Simulation summary

formula & space group & theory & λ$_{ep}$ (r2SCAN) \\
\hline
Mo2BC & Cmcm & linear response in r2SCAN & 0.98 \\
Mo$_2$Si & P$\bar{3}$1m & linear response in r2SCAN & 0.39 \\
BaErCd$_4$ & P6/mmm & linear response in r2SCAN & 0.55 \\
NdRhGe$_3$ & I4mm & linear response in r2SCAN & 0.42 \\
Hf4ZrC4 & C2/m & linear response in r2SCAN & 0.26 \\
BaRhCu2 & R3m & linear response in r2SCAN & 0.21 \\
La$_2$Pd$_2$In & P4/mbm & linear response in r2SCAN & 0.59 \\
Ba$_3$Ag$_2$Au$_3$ & P$\bar{6}$2m & linear response in r2SCAN & 0.21 \\
Y2IrGa & P21/m & linear response in r2SCAN & 0.69 \\
Sc$_2$TiN$_3$ & I4/mmm & linear response in r2SCAN & 0.44 \\
TmHg$_5$ & Cmmm & linear response in r2SCAN & 0.99 \\
LaRh2Si2 & I4/mmm & linear response in r2SCAN & 0.43 \\